## MeOH adsorbed on bare Ni(111), coverage 1.20 per nm², intact
r2SCAN+rVV10 results
shortest O_ads–Ni_surf bond distance: 2.08 angstrom
largest Δd(C-O) on adsorption: 0.021 angstrom
largest Δd(O-H) on adsorption: 0.008 angstrom
largest Δd(C-H) on adsorption: -0.004 angstrom

## cubic CoSi (cobalt monosilicide) (P2₁3, #198), chlorine interstitial defect (Clᵢ)
PBEsol results
remark: not checked against measurements; a host atom left its site as it relaxed; may not be converged with the cell's size
formation energy relative to the most stable Cl site in the extreme Co-rich limit, where a native defect has zero formation energy: 5.59 eV
formation energy relative to the most stable Cl site in the extreme Si-rich limit, where a native defect has zero formation energy: 3.70 eV
relative formation energy of Cl (most stable site = 0) at chemical potentials midway between the two limits: 4.57 eV

## Si (silicon), substitutional aluminum (Al(Si)), charge -1, no free-carrier scattering, 1e20 defects/cm³
HSE06 (partly with r2SCAN force constants) + T-matrix and Boltzmann transport results
remark: the same calculation in r2SCAN missed its lab check on dopants that give free carriers
loss of lattice thermal conductivity (LTC) at room temperature: 18 %
added lattice thermal resistivity Δ(1/κ_L) at room temperature: 1.3 m K/kW

## polar orthorhombic (Pca21) HfO₂ with Ce on 6.25% of the cation sites, clamped to the polar phase's (111) plane at 0% biaxial strain, in its own lowest orientation, one quasi-random Hf30Ce2O64 cell
LDA results
remark: not checked against measurements
energy relative to the polar orthorhombic Pca2_1 film: 0.0 meV per formula unit

## clean (110) surface of tungsten, reaction C4H7O* + H2O → butanal + OH* at a full inhibitor layer of butanal (bound by butanal → C4H7O* + ½ H2; 4.0 per nm²), 1.48 nm² cell
RPBE//r2SCAN+rVV10 results
remark: r2SCAN+rVV10 missed its lab check on layers' densities and losses; other bonds change too
reaction energy to the fully separated products, referenced to the separated reactants: -0.05 eV
gaseous product desorption energy: -0.51 eV

## dissociation of adsorbed SiF₂ into SiF* and F* on Si-terminated C54 TiSi₂(111)
RPBE//rev-vdW-DF2 results
remark: the surface itself rearranges
reaction barrier measured from the adsorbed reactant: 1.09 eV
transition-state energy referenced to the vapour-phase reactant: -0.13 eV

## the gas-phase dissociative electron attachment e⁻ + PMe2(NEt2) → PMe(NEt2)⁻ + CH3
ωB97M-V//ωB97X-D3(BJ) results
remark: not checked against measurements
minimum energy thermochemically required for the reaction at 0 K: 2.44 eV

## amorphous mixed oxide of indium, gallium and zinc in the atomic proportions 1:3:6, O atom (bonded to 1 Ga and 2 Zn; 2.99 Å from the defect) at an O vacancy (charge +2; the missing O was bonded to 1 In and 2 Zn; nearest metals In at 2.3 Å, Zn at 2.6 Å, Zn at 2.9 Å, Zn at 2.9 Å and Zn at 3.1 Å)
HSE06 on r2SCAN geometries results
remark: such values missed their lab check; a learned potential made the glass
¹⁷O quadrupolar coupling constant C_Q: 5.73 MHz

## amorphous InGaZnO₄ surface with an OH density of 6.9 nm⁻², reaction O-H* + O-AlMeCl* → (O)2AlCl* + CH4 (later ligand exchange; following O-H* + AlMe2Cl → O-AlMeCl* + CH4; the grafted Al is bonded to one O and one OH of the surface), 1.16 nm² cell
HSE06-D3(BJ)//r2SCAN+rVV10 results
remark: r2SCAN+rVV10 missed its lab check on barriers; one patch of a glass that a learned potential made
activation energy: 1.33 eV
backward barrier from the adsorbed products: 0.92 eV

## isolated neutral Mo–Xe atom pair, lowest electronic state found, spin-unrestricted
scalar-relativistic r2SCAN results
⟨S²⟩ value at R = 0.8 Å: 2.01
⟨S²⟩ value at R = 0.9 Å: 2.01
⟨S²⟩ value at R = 1 Å: 2.01
⟨S²⟩ value at R = 1.1 Å: 2.01
⟨S²⟩ value at R = 1.2 Å: 2.02
⟨S²⟩ value at R = 1.3 Å: 6.01

## an isolated pair of neutral Zr and Au atoms, lowest electronic state found, relative to the separate atoms
scalar-relativistic r2SCAN results
remark: not checked against measurements
interaction energy at a separation of 0.8 Å: 683.2 eV
interaction energy at a separation of 0.9 Å: 411.7 eV
interaction energy at a separation of 1 Å: 252.5 eV

## tetragonal (P42/nmc) Hf₀.₅Zr₀.₅O₂:Pb with Pb at a cation-site fraction of 6.25% and compensating V_O at an O-site fraction of 3.12%, stress-free, one quasi-random Hf15Zr15Pb2O62 cell
r2SCAN+rVV10 results
remark: the tetragonal cell is distorted, and is tetragonal only on average
density (ρ): 8.336 g/cc
effective frequency of the polar lattice vibrations: 269 cm^-1

## AlMe3 adsorbed on GaN(10-10), with one OH on each top Ga and one H on each top N, coverage 1.01 per nm², intact
RPBE-D3//r2SCAN+rVV10 results
remark: not checked against measurements; counts from the monomer, though the vapour can be largely dimers
E_ads (negative for stable adsorption): -1.22 eV

## thermal ALD of WSi2 on Si-terminated tetragonal WSi2(112) from WOCl4, then SiH2Cl2, doses: 10 Pa for 2 s then 100 Pa for 10 s, with 5 s purges
a mean-field microkinetic model on rev-vdW-DF2 (worse than guessing on published processes) results
remark: this model missed its lab check; some by-products' volatility is assumed; saturation is unsure, as dense layers rebuild the surface; no growth of WSi2, with solid SiO2 favoured; that may be false, as this functional puts deposition too far uphill
net Si GPC at 100 °C: 0.00 atoms/nm²
net W GPC at 100 °C: 0.00 atoms/nm²

## gaseous pentacarbonyliron (Fe(CO)5), O atom (bonded to C; the higher in binding energy of 2 such; one of 2 alike), isolated molecule
r2SCAN ΔSCF on r2SCAN+rVV10 geometries results
O 1s binding energy (referenced to the vacuum level, calibrated to one measured line): 540.36 eV
ΔBE(O 1s) vs. gas-phase H₂O (reference O bonded to 2 H): 0.47 eV
initial-state O 1s chemical shift referenced to O bonded to 2 H atoms in the free H₂O molecule: 2.76 eV
O 1s final-state shift (screening part only) vs. O bonded to 2 H in H₂O(g): -2.29 eV

## amorphous indium-gallium oxide (1:2 In:Ga), O atom (bonded to 2 In and 2 Ga; 3.31 Å from the defect) at interstitial H (charge +1; as a hydroxyl; nearest metals Ga at 2.4 Å, In at 2.5 Å, Ga at 2.6 Å, In at 2.7 Å and Ga at 2.8 Å)
LAK on r2SCAN geometries results
remark: such values missed their lab check; a learned potential made the glass
¹⁷O quadrupolar coupling constant C_Q: -1.08 MHz

## wurtzite ZnO alloyed with Ca at 8.33% of the cation sites, (0001) film at +3% biaxial strain, one quasi-random Zn44Ca4O48 cell
PBEsol results
remark: not checked against measurements
static dielectric tensor component ε_11 = ε_22 at constant strain (3 ∥ c): 10.33
low-frequency dielectric constant for E ∥ c, clamped cell: 11.92

## gas-phase reaction MoO2Br2 + Si(NH2)4 → MoO(OSi(NH2)3)(NH2)Br2, second reactant: a molecular model of an amino group; surface modeled: silicon nitride
PBE0-D3(BJ)//ωB97X-D3(BJ) (ωB97X-V for some structures) results
remark: not checked against measurements; the new group bends back onto the metal, which a surface may not allow
Δ_rH(298 K): -66.4 kJ mol⁻¹

## zinc-blende ZnSe (F-43m), P on Zn's site
HSE06 results
remark: a charge may not be stable; the host's gap may be too narrow
E(+3/+2) - E_VBM: 0.27 eV
E_CBM - E(+3/+2): 2.15 eV
E(+2/+1) - E_VBM: 0.44 eV
E_CBM - E(+2/+1): 1.98 eV

## a-Al₂SiO₅, one H2 molecule, at one cell's bottleneck, in a ring of 3 Al, 3 Si and 6 O atoms, centred 1.74 Å from the nearest atom of the undisturbed glass, closest contact H to O 2.06 Å, at the transition state
r2SCAN+rVV10 results
remark: a learned potential made the glass
Bader charge q_mol of the molecule: -0.01 e
molecular bond length d: 0.742 angstrom
maximum host-atom displacement: 0.66 angstrom
distortion energy of the glass matrix: 0.35 eV

## CH₃C(O)O* dissociation to CH₂C(O)O* + H* at the (0001) surface of cobalt
harmonic transition-state theory on rev-vdW-DF2 results
remark: this method missed its lab check on barriers
base-10 logarithm of the forward reaction rate constant in s⁻¹ at 200 °C: 0.6
base-10 logarithm of the forward reaction rate constant in s⁻¹ at 300 °C: 2.5
base-10 logarithm of the forward reaction rate constant in s⁻¹ at 400 °C: 3.9
log10 of the backward rate constant in site⁻¹ s⁻¹ at 300 °C and unit coverages: 6.7

## amorphous HfO₂ surface with an OH density of 6.7 nm⁻², reaction CH3S* + H* → MeSH at a full inhibitor layer of methanethiol (bound by MeSH + OH* → CH3S* + H2O; 3.3 per nm²), 1.19 nm² cell
transition-state theory on HSE06-D3(BJ)//r2SCAN+rVV10 results
remark: r2SCAN+rVV10 missed its lab check on layers' densities and losses; an unconfirmed saddle; one patch of a glass that a learned potential made; with estimated vibrations
lg(r_net / s⁻¹) per site, competing pathways excluded, T = 150 °C: -9.0
lg(r_net / s⁻¹) per site, competing pathways excluded, T = 250 °C: -4.0
lg(r_net / s⁻¹) per site, competing pathways excluded, T = 350 °C: -0.6
lg(r_net / s⁻¹) per site, competing pathways excluded, T = 450 °C: 1.8

## isolated neutral Zr–Lu atom pair, lowest electronic state found, classical scattering by the repulsive part of the potential, Zr striking Lu at rest, by laboratory energy
scalar-relativistic r2SCAN results
remark: not checked against measurements
nuclear stopping cross-section ε_n at an incident energy of 152 eV: 332 eV Å²
nuclear stopping cross-section ε_n at an incident energy of 456 eV: 651 eV Å²
nuclear stopping cross-section ε_n at an incident energy of 1521 eV: 1250 eV Å²
nuclear stopping cross-section ε_n at an incident energy of 4564 eV: 2100 eV Å²

## H-terminated Ru(0001) with one H atom in every fcc hollow, reaction BuSH → SBu* + H* (by S-H scission; BuSH = butanethiol), 1.01 nm² cell
RPBE//r2SCAN+rVV10 results
remark: not checked against measurements
ΔE_r for forming the adsorbed products from the non-interacting reactants: 1.45 eV